Computed values

When Ti2NbCu2Zn5 (space group P4/mbm) is calculated with r²SCAN, the spectral width of the hyperbolic regime is 0.00 eV and the absorptive part ε2 of the interband dielectric function averaged from 800 to 2500 nm is 41.
We ran r²SCAN on SrNi3Sn2 (space group C2/m) and found that its spectral width of the hyperbolic regime is 0.00 eV and its absorptive part ε2 of the interband dielectric function averaged from 800 to 2500 nm is 32.
We ran r²SCAN on La2Ir3Sn (space group R-3m) and found that its spectral width of the hyperbolic regime is 0.00 eV and its absorptive part ε2 of the interband dielectric function averaged from 800 to 2500 nm is 40.
We ran r²SCAN on PdS2 (space group Pnnm) and found that its spectral width of the hyperbolic regime is 0.00 eV and its absorptive part ε2 of the interband dielectric function averaged from 800 to 2500 nm is 22.
When SrMgRhSn2 (space group P4/nmm) is calculated with r²SCAN, the spectral width of the hyperbolic regime is 0.00 eV and the absorptive part ε2 of the interband dielectric function averaged from 800 to 2500 nm is 23.
We ran r²SCAN on NbAu (space group P4/mmm) and found that its spectral width of the hyperbolic regime is 0.00 eV and its absorptive part ε2 of the interband dielectric function averaged from 800 to 2500 nm is 34.
When Ca2InSn3 (space group Cmmm) is calculated with r²SCAN, the spectral width of the hyperbolic regime is 0.00 eV and the absorptive part ε2 of the interband dielectric function averaged from 800 to 2500 nm is 53.
When Zr2Pt4Al3 (space group Cmce) is calculated with r²SCAN, the spectral width of the hyperbolic regime is 0.00 eV and the absorptive part ε2 of the interband dielectric function averaged from 800 to 2500 nm is 36.
We ran r²SCAN on Sr2Pt4AgSi3 (space group P-4m2) and found that its spectral width of the hyperbolic regime is 0.00 eV and its absorptive part ε2 of the interband dielectric function averaged from 800 to 2500 nm is 34.
When LaNiZn3 (space group Cmcm) is calculated with r²SCAN, the spectral width of the hyperbolic regime is 0.00 eV and the absorptive part ε2 of the interband dielectric function averaged from 800 to 2500 nm is 47.
We ran r²SCAN on PtIn2 (space group C2/m) and found that its spectral width of the hyperbolic regime is 0.00 eV and its absorptive part ε2 of the interband dielectric function averaged from 800 to 2500 nm is 42.
When La2AuZn3Ge4 (space group P-4m2) is calculated with r²SCAN, the spectral width of the hyperbolic regime is 0.10 eV and the absorptive part ε2 of the interband dielectric function averaged from 800 to 2500 nm is 33.
We ran r²SCAN on CaZn4 (space group Cmcm) and found that its spectral width of the hyperbolic regime is 0.00 eV and its absorptive part ε2 of the interband dielectric function averaged from 800 to 2500 nm is 41.
When Sr2Pd5Cu5 (space group Pmmm) is calculated with r²SCAN, the spectral width of the hyperbolic regime is 0.00 eV and the absorptive part ε2 of the interband dielectric function averaged from 800 to 2500 nm is 21.
When Sc5Rh6Zn (space group Immm) is calculated with r²SCAN, the spectral width of the hyperbolic regime is 0.00 eV and the absorptive part ε2 of the interband dielectric function averaged from 800 to 2500 nm is 44.
We ran r²SCAN on Cu5Ga6 (space group Immm) and found that its spectral width of the hyperbolic regime is 0.00 eV and its absorptive part ε2 of the interband dielectric function averaged from 800 to 2500 nm is 58.
When Cu6ZnSn (space group P-6m2) is calculated with r²SCAN, the spectral width of the hyperbolic regime is 0.00 eV and the absorptive part ε2 of the interband dielectric function averaged from 800 to 2500 nm is 40.
When HfAl2Si (space group Cmcm) is calculated with r²SCAN, the spectral width of the hyperbolic regime is 0.00 eV and the absorptive part ε2 of the interband dielectric function averaged from 800 to 2500 nm is 34.
When CrMn3Co4 (space group I4/mmm) is calculated with r²SCAN, the spectral width of the hyperbolic regime is 0.00 eV and the absorptive part ε2 of the interband dielectric function averaged from 800 to 2500 nm is 53.
When SrRh2Ga5 (space group Immm) is calculated with r²SCAN, the spectral width of the hyperbolic regime is 0.00 eV and the absorptive part ε2 of the interband dielectric function averaged from 800 to 2500 nm is 36.
We ran r²SCAN on BaAu2GaSn (space group I-4m2) and found that its spectral width of the hyperbolic regime is 0.00 eV and its absorptive part ε2 of the interband dielectric function averaged from 800 to 2500 nm is 29.
We ran r²SCAN on Y4ScCu5 (space group P4/mmm) and found that its spectral width of the hyperbolic regime is 0.00 eV and its absorptive part ε2 of the interband dielectric function averaged from 800 to 2500 nm is 31.
We ran r²SCAN on Sr2Mg5Zn12 (space group R-3m) and found that its spectral width of the hyperbolic regime is 0.00 eV and its absorptive part ε2 of the interband dielectric function averaged from 800 to 2500 nm is 69.
When Ti4Mn3Cu (space group Pmmm) is calculated with r²SCAN, the spectral width of the hyperbolic regime is 0.00 eV and the absorptive part ε2 of the interband dielectric function averaged from 800 to 2500 nm is 35.